compound; space group; theory; remark; result
CaMnO2; #123; SCAN; not the ground state; "mean density of states in a window of roughly ±0.2 eV centred on E_F 0.196 states/eV per atom; average electron speed at the Fermi level 4.956 10⁵ m/s; DOS spin polarization near E_F 8.94 %; largest local magnetic moment (spin contribution) 3.472 Bohr magnetons"
Ag2Sc6TiV3; #107; DFT-PBEsol; "not the ground state; doubtful"; "mean density of states in a window of roughly ±0.4 eV centred on E_F 1.165 states/eV per atom; DOS spin polarization near E_F -11.40 %; largest local magnetic moment (spin contribution) 2.337 Bohr magnetons"